DFT results

Task: estimate the PBEsol+D3(BJ) result for MgGeN2 (R3m).
Answer: lowest zone-center optical phonon frequency (negative if imaginary) 142.7 cm-1

Task: estimate the r²SCAN result for Al2AsSb (Pmn21) (in the Ga2AsSb lattice).
Answer: lowest zone-center optical phonon frequency (negative if imaginary) 65.12 cm-1